compound & space group & system & theory & Mo-site substitutional solution enthalpy of As [eV] & E_sol(As_Mo) at the solubility limit [eV] & volume change per As atom substituting for Mo [Å^3] & solute–vacancy binding energy of As substituting for Mo [eV] \\
\hline
Mo & Im-3m & dilute As solute & r2SCAN meta-GGA & 0.27 & 0.98 & -1.8 & 0.48 \\